{"compound": "Ga₃InPAs₃-on-GaAs stack (GaAs strain +0%, cation-first sequence)", "method": "HSE06 with PBE spin-orbit shift and PBE potential alignment", "remark": "positive if it keeps its carrier in the second material", "conduction band discontinuity [eV]": -0.111}
{"compound": "anion-first GaInPAs-on-Ga₃InAs₄ heterojunction at a strain of +0.2%", "method": "HSE06 with PBE spin-orbit shift and PBE potential alignment", "remark": "positive if it keeps its carrier in the second material", "conduction band discontinuity [eV]": 0.187}